At the r²SCAN+rVV10 level, Ba2LaGaS5 [#46] shows a mean atomic volume of 25 Å3/atom.